single Al adatom on the Rh(100) surface by r2SCAN+rVV10 (remark: the program warned about an electronic state) => d_min(adatom–Rh) at the saddle point of the lowest-energy hopping path 2.34 Å, height h at the TS of the most favorable hop, above the top atom of the clean surface 1.89 Å, Bader charge at the saddle point of the lowest-barrier hop 1.15 e, magnitude of the adatom's Hirshfeld spin moment at the transition state of the lowest-barrier hop 0.00 μ_B
aminated m-HfO2(001) with 3.8 bridging NH2/nm² and 3.8 bridging OH/nm², O atom (bonded to H and O, and to Hf of the surface) of intact adsorbed H2O2, coverage = 0.95/nm2 by r2SCAN ΔSCF on r2SCAN+rVV10 geometries (remark: its lab check passed, but had no case like this; the surface is metastable, as it has a lower form) => O 1s CLS in the initial-state approximation, relative to the substrate peak 2.99 eV
4H-carborundum (space group P6_3mc), scandium-on-silicon substitution neighboring a carbon-on-silicon antisite, 4H polytype, charge 0, spin 1/2, on the hexagonal site of Si and the quasi-cubic site of Si, about Cs symmetry, nucleus: C with 3 C at 1.41 to 1.55 Å, part of the defect, 2.74 Å from the atom with the most spin by DD-PBE0 on HSE06 geometries => ¹³C Fermi contact term a 9.19 MHz, ¹³C anisotropic hyperfine parameter b (A∥ = a + 2b) -1.66 MHz, Voronoi spin population of the atom -0.008 electrons
wurtzite gallium mononitride, interstitial nitrogen neighboring a boron-on-gallium substitution, charge +1, Cs symmetry, local vibrational mode: the 7th highest of 8, shared by the defect's B and N, in a phonon gap by DFT-r2SCAN (remark: its lab check passed, but had no case like this) => harm. freq. 406 cm-1, harmonic frequency ω with nitrogen-15 substituted for the defect's nitrogen-14 atom 399 cm-1, harmonic wavenumber ν̃ after ¹¹B → ¹⁰B isotope substitution of the defect boron atom 408 cm-1, mode wavenumber in the harmonic approximation (one N 1.65 Å from the defect's B labelled as ¹⁵N rather than ¹⁴N) 404 cm-1